Formula & Symmetry & Method & Result \\
\hline
ZnInGaTe2S2 & C2 & HSE & theoretical energy gap 1.81 eV \\
Cu₂AlSeS₂ & Cc & r²SCAN & elastic stiffness constant C46 -8.5 GPa \\